Calculated properties

Q: What does PBEsol+DMFT give for A15 Ti3Ir [Pm-3n]?
A: The largest long-lived d-shell local moment in the paramagnetic state is 0.199 μ_B, the largest equal-time local magnetic moment of any d shell is 1.632 μ_B and the mass enhancement m*/m is 1.189.

Task: estimate the r²SCAN result for Zr2TaMn3 [P4/mmm] (in the Ti2TaMn3 lattice) (remark: doubtful).
Answer: largest atomic spin magnetic moment 1.099 μ_B

Task: estimate the SevenNet-0 (machine-learned potential) result for Ga6PAs5 [C2].
Answer: Debye temperature ΘD from the average sound velocity 278.9 K

Task: estimate the TM result for Zr3AlN [Cmcm].
Answer: mean density of states in a window of roughly ±0.2 eV centred on EF 0.574 states/eV per atom